First-principles data

SnMn₂V (Fm3̄m, no. 225) by WC (remark: doubtful) => magnetization M 0.25 μB per atom
L12 AuCu₃ (Pm3̄m, no. 221) by DFT (PBE) (remark: doubtful) => Fermi velocity averaged over the Fermi surface 8.622 10⁵ m/s
ordered Sc₀.₈Al₀.₂N (C2/m, no. 12) by WC => calculated band-gap energy 0.19 eV
ordered PtGe₀.₂₅Si₀.₇₅ (P2₁/m, no. 11) by SevenNet-0 (machine-learned potential) => mean atomic volume 15.8 Å3/atom
ScTaO4 (Cmmm) by SevenNet-0 (machine-learned potential) => lowest zone-centre optic mode frequency (negative when imaginary) 44.00 cm-1
ScSi₂NbO₈ (I4̄m2, no. 119) by hybrid DFT (HSE06) => calculated minimum vertical band gap 4.574 eV
ordered Ga₀.₂₅Al₀.₇₅S (I4̄2m, no. 121) by MACE-MPA-0 (machine-learned potential) => mean atomic volume 21.8 Å3/atom
cubic perovskite barium titanate, ε_biax = -3% in the (001) plane by MACE-MPA-0 (machine-learned potential) => lowest zone-centre optic mode frequency (negative when imaginary) -266.8 cm-1
Ge₃SSeTe (P3m1, no. 156) by DFT (PBEsol) => mean atomic volume 22.3 Å3/atom
Ga₄P₂AsSb (Cm, no. 8) by DFT (PBE) => Θ_D (elastic) 338.3 K
rock salt hafnium nitride (Fm3̄m, no. 225) by DFT (PBEsol) => density of states N(E) averaged over approximately E_F ± 0.2 eV 0.302 states/eV per atom, Fermi velocity averaged over the Fermi surface 10.96 10⁵ m/s
La2FeAlO6 (P4/mmm) by HSEsol (remark: doubtful) => maximum local spin moment 1.740 μB
In₃Ni₃Sb₂ (Pmm2, no. 25) by DFT (PBEsol) => density of states N(E) averaged over approximately E_F ± 0.2 eV 0.633 states/eV per atom
Pb₆S₅Se (P6̄m2, no. 187) by DFT (PBEsol) => calculated band-gap energy 1.17 eV
Ag₆CdCl₈ (Fm3̄m, no. 225) by PET-OMat-S (machine-learned potential) => lowest zone-centre optic mode frequency (negative when imaginary) 32.11 cm-1
Al₇P₂As₅ (R3m, no. 160), ε_biax = +1% in the (0001) plane by PET-MAD-S 1.6 (machine-learned potential) => mean atomic volume 22.6 Å3/atom
Si₅C₃Ge₂ (Imm2, no. 44), under uniaxial strain of +1% in the [001] direction by GFN1-xTB (tight binding) (remark: doubtful: it relaxed to a cell whose proportions differ from the given one's by over 8%) => mean atomic volume 15.1 Å3/atom
WC-type tungsten mononitride, under uniaxial strain of +2.4% in the [11̄00] direction by DFT (PBE) => calculated band-gap energy 0.00 eV
LiScS2 (P-6m2) by DFT (PBE) => mean atomic volume 21.1 Å3/atom
WS2, sheet, +1.5% uniaxial strain in its plane, at right angles to a shortest lattice vector by DFT (r2SCAN) => energy relative to the unstrained structure 3.124 meV per atom, 2D uniaxial stress σ (positive in tension) 2.209 N/m
Li4SrS2Br2 (P4/mmm) by PW91 => calculated minimum vertical band gap 2.671 eV
FeBi₂ScO₆ (R3, no. 146) by DFT (PBE) => harmonic mean of the directional hole effective masses 2.935 m_e, maximum local spin moment 3.727 μB
Ni₂SbAsO₆ (Cmcm, no. 63) by PBE+U => cell length a 7.908 angstrom, b 12.38 angstrom, lattice parameter c 5.362 angstrom
CuBr₂ (copper(II) bromide) (P3̄m1, no. 164) by r2SCAN+rVV10 (remark: without LO-TO splitting) => highest Γ-point phonon frequency 175 cm-1